{"compound": "La4N2Te2S", "space_group": "C2/m", "method": "r2SCAN+rVV10", "electron effective mass along b [m0]": 0.38, "electron effective mass along a direction 10° from [001] [m0]": 1.0, "effective mass of electrons at an angle of 10° to the normal of the (100) plane [m0]": 7.8}
{"compound": "Ba2CoUO6", "space_group": "Fm-3m", "method": "r2SCAN+U", "total magnetic moment per atom [μB per atom]": 0.00}
{"compound": "Sr2GaGe", "space_group": "Amm2", "method": "r²SCAN", "nearest-neighbour Ga–Ge distance [Å]": 2.64, "nearest-neighbour Sr–Ge distance [Å]": 3.30, "nearest-neighbour Sr–Ga distance [Å]": 3.31}
{"compound": "Ni7GaSb2As2", "space_group": "I4/mmm", "method": "r²SCAN", "magnitude of the Sb quadrupole coupling constant [MHz]": 50.4, "frequency of the uppermost Sb NQR line [MHz]": 15.1, "principal component of the electric field gradient at the arsenic site [×10²¹ V/m²]": -8.57, "asymmetry parameter of the electric field gradient at As": 0.00, "magnitude of the As quadrupole coupling constant [MHz]": 64.5, "frequency of the uppermost As NQR line [MHz]": 32.2}
{"compound": "LaRhAuGa2", "space_group": "P4/nmm", "method": "r²SCAN", "ε2^inter(0.5 eV)": 88, "ε2^inter(0.75 eV)": 55, "ε2^inter(1 eV)": 28, "ε2^inter(1.25 eV)": 24, "ε2^inter(1.5 eV)": 18, "ε2^inter(2 eV)": 15}
{"compound": "Y4Ga6Al7", "space_group": "Im-3m", "method": "r²SCAN", "incompressibility [GPa]": 79}
{"compound": "V(CN2)F", "space_group": "Cmcm", "method": "r2SCAN+rVV10", "principal component of the electric field gradient at the nitrogen site [×10²¹ V/m²]": -1.97, "asymmetry parameter of the electric field gradient at N": 0.69, "magnitude of the N quadrupole coupling constant [MHz]": 0.975, "frequency of the uppermost N NQR line [MHz]": 0.898, "principal component of the electric field gradient at the fluorine site [×10²¹ V/m²]": -4.90, "asymmetry parameter of the electric field gradient at F": 0.38}
{"compound": "Ce2N2Se", "space_group": "P-3m1", "method": "r²SCAN", "elastic stiffness C11 [GPa]": 185, "elastic stiffness C12 [GPa]": 85.8, "elastic stiffness C13 [GPa]": 71.8, "elastic stiffness C33 [GPa]": 187, "elastic stiffness C44 [GPa]": 69.5, "elastic stiffness C14 [GPa]": -6.8}
{"compound": "RbNa2Ag3As2", "space_group": "R-3m", "method": "r2SCAN+rVV10", "conduction-band effective mass [m0]": 0.22}
{"compound": "YCuP", "space_group": "P-6m2", "method": "r²SCAN", "bare plasma frequency ωpl [eV]": 3.93, "vF,rms [×10⁵ m/s]": 4.82, "figure of merit ρ0λ [×10⁻¹⁶ Ω m²]": 16.1, "lowest free-carrier plasma energy [eV]": 3.80, "plasma frequency along the direction where it is highest [eV]": 4.00, "resistivity × MFP along the best axis [×10⁻¹⁶ Ω m²]": 16.0}
{"compound": "ThPuBr6", "space_group": "R-3", "method": "r2SCAN+U", "spontaneous magnetization [T]": 0.23}
{"compound": "Ba2TiO4", "space_group": "I4/mmm", "method": "r²SCAN", "conduction-band effective mass [m0]": 0.74}
{"compound": "HoCrTeO6", "space_group": "P-31c", "method": "r2SCAN+U", "Pugh ratio (K/G)": 2.00, "longitudinal elastic wave velocity (vl) [km/s]": 6.46, "transverse wave speed cT [km/s]": 3.54, "mean sound velocity vm [km/s]": 3.95, "Debye temperature θD [K]": 511, "minimal lattice thermal conductivity (k_min) [W/(m K)]": 1.4}
{"compound": "Pb2In3PaSe6", "space_group": "C2/m", "method": "r2SCAN+rVV10", "Pb 6s orbital occupancy per atom": 1.9, "Pb 6s-band center vs. VBM (occupied states) [eV]": -7.45, "Pb 6p orbital occupancy per atom": 1.6, "In 5s orbital occupancy per atom": 1.8, "In 5s-band center vs. VBM (occupied states) [eV]": -3.04, "In 5p orbital occupancy per atom": 1.0}
{"compound": "LaAg3Al2", "space_group": "P6/mmm", "method": "r²SCAN", "reflectance dip wavelength [nm]": 460, "reflectivity at the dip [%]": 42}
{"compound": "Nb4CoGe", "space_group": "P4/mcc", "method": "r²SCAN", "mean Bader effective charge QB of Nb [e]": 0.63, "mean Bader effective charge QB of Co [e]": -1.33, "mean Bader effective charge QB of Ge [e]": -1.17}